First-principles data

SnPbS4 [P21/c]; DFT (r2SCAN); calculated band-gap energy: 0.24 eV